compound & space group & system & experimental value & method & remark & calculated Eg [eV] \\
\hline
trigonal K₂AlF₆ & P-3m1 & (10-10) surface plane, 9.7 Å film & - & HISS & doubtful: a missing or small moment may come from starting with too little spin, or none & 0.00 \\
CdS & R3m & (11-20) surface, 8.2 Å film & bulk CdS (wurtzite, P63mc): band gap = 2.45 eV & HSE06 hybrid DFT & - & 2.79 \\